| Compound | Case | Theory | Remark | ¹⁷O quadrupole coupling constant (C_Q) [MHz] |
|---|---|---|---|---|
| low-density a-InGaZnO$_4$ (ρ = 5.24 g/cm³) | O atom (bonded to 1 In, 1 Ga and 1 Zn; 3.80 Å from the defect) at an O vacancy holding two H (charge +2; as one H on metal and a hydroxyl; the missing O was bonded to 2 In and 2 Zn; nearest metals Zn at 1.9 Å, Zn at 2.0 Å, In at 2.3 Å, In at 2.7 Å and Ga at 3.5 Å) | HSE06 on r2SCAN geometries | such values missed their lab check; a learned potential made the glass | 5.85 |